Crystal	Symmetry	System	Theory	Remark	Result
TiSi2	Cmcm	free-standing 1.58 nm thick (010) film, 11 atomic layers, both faces Si-terminated and cut 1.99 Å above the next Ti layer, 300 K, current along [100]	r²SCAN	not checked against measurements	ballistic-limit G/W (chemical potential shift Δμ = -0.2 eV) 12.8 G₀/nm; ballistic-limit G/W (chemical potential shift Δμ = -0.1 eV) 11.6 G₀/nm; ballistic-limit G/W (chemical potential shift Δμ = +0.1 eV) 9.79 G₀/nm; ballistic-limit G/W (chemical potential shift Δμ = +0.2 eV) 9.64 G₀/nm
Ru2Al3	I4/mmm	free-standing 1.26 nm thick (101) film, 21 atomic layers, both faces Al-terminated and cut 0.58 Å above the next Al layer, 300 K, current along [010]	PBEsol + non-self-consistent spin-orbit coupling on rescaled r2SCAN geometries	not checked against measurements	ballistic-limit G/W (chemical potential shift Δμ = -0.2 eV) 8.47 G₀/nm; ballistic-limit G/W (chemical potential shift Δμ = -0.1 eV) 9.82 G₀/nm; ballistic-limit G/W (chemical potential shift Δμ = +0.1 eV) 7.73 G₀/nm; ballistic-limit G/W (chemical potential shift Δμ = +0.2 eV) 6.66 G₀/nm
tetragonal NbAs (niobium arsenide)	#109	freestanding (001) thin film (t = 4.12 nm), 28 atomic layers thick, inequivalent surfaces, Nb termination on top, T = 300 K, current ∥ the more conductive in-plane ⟨100⟩ axis	PBEsol on rescaled r2SCAN geometries	not checked against measurements	Sharvin conductance per unit width 10.2 G₀/nm; ballistic conductance per unit cross-sectional area 0.193 ×10¹⁵ S/m²; ballistic conductance per unit area normalised by its bulk value 3.55; (σ/τ)/(σ/τ)_bulk at equal constant τ 2.59; relative contribution of the majority spin channel to the total ballistic conductance 51 %